At the r²SCAN molecular dynamics level, one impact of a neutral 25 eV F atom on bare TiN(100) (incident along the normal, on a line that passes 1.08 Å from N at the top and 1.12 Å from Ti 0.2 Å below the top, slab at 0 K) (remark: one trajectory, not a mean) shows a maximum depth d_max of F below the topmost host atom (negative above it) of 0.16 angstrom, a smallest projectile–N internuclear distance during the collision of 1.48 angstrom, a smallest projectile–Ti internuclear distance during the collision of 1.30 angstrom, a highest single-atom titanium recoil energy in the target of 7.29 eV and a highest single-atom nitrogen recoil energy in the target of 6.58 eV.

According to r²SCAN molecular dynamics, one impact of a neutral 5 eV F atom on a-SiO2 surface at a free OH coverage of 1.4 per nm² (incident along the normal, on a line that passes 0.34 Å from O 0.6 Å below the top and 1.46 Å from Si 1.2 Å below the top, slab at 0 K) (remark: one trajectory, not a mean; a learned potential made the glass) has a maximum depth d_max of F below the topmost host atom (negative above it) of 0.15 angstrom, a smallest projectile–H internuclear distance during the collision of 1.90 angstrom, a smallest projectile–O internuclear distance during the collision of 1.47 angstrom and a smallest projectile–Si internuclear distance during the collision of 1.38 angstrom.